DFT results

When MeSH adsorbed on α-cristobalite SiO2(101) with 4.9 single silanols per nm² (undissociated, 0.61 molecules/nm²) is calculated with r2SCAN+rVV10, the shortest hydrogen bond (O-H···S, from the surface's H to the acceptor) is 2.22 Å, the largest change in S-C bond length on adsorption is 0.005 Å, the largest change in S-H bond length on adsorption is 0.003 Å and the largest change in C-H bond length on adsorption is -0.001 Å. We ran LAK on r2SCAN geometries on a Ga atom (bonded to 4 O and 1 H; to 5 O without the defect; 1.82 Å from the defect) at an O vacancy holding one H (charge +1; as H on metal; the missing O was bonded to 1 In, 1 Ga and 1 Zn; nearest metals Ga at 1.8 Å, Zn at 1.9 Å, In at 2.2 Å, Zn at 3.2 Å and Ga at 3.2 Å) in melt-quenched amorphous InGaZnO4 (quench rate 270 K/ps) (remark: such values missed their lab check; a learned potential made the glass) and found that its quadrupole coupling C_Q of ⁷¹Ga is -17.5 MHz. When the reaction [S]* + Ru(tmm)(CO)3 → [S]Ru(tmm)(CO)2* + CO (Ru(tmm)(CO)3 = tricarbonyl(trimethylenemethane)ruthenium) at a full inhibitor layer of benzenethiol (bound by PhSH → C6H5* + S* + ½ H2; 1.9 per nm²) on bare Ru(0001) (1.57 nm² cell) is calculated with optB88-vdW//r2SCAN+rVV10 (remark: not checked against measurements), the reaction energy (from the separated reactants to the adsorbed products) is -0.06 eV and the reaction energy (from the separated reactants to the separated products) is 0.15 eV. We ran rev-vdW-DF2 on the reaction (CH3)3CNH2* → CH3C(CH2)(CH3)NH2* + H* on Mo(110) precovered with 3.6 PF3 per nm² (1.12 nm² cell) (remark: this method missed its lab check on clean surfaces' barriers) and found that its activation barrier from the adsorbed reactant is 0.60 eV and its energy of the transition state less that on the clean surface, both relative to the gas is -0.42 eV.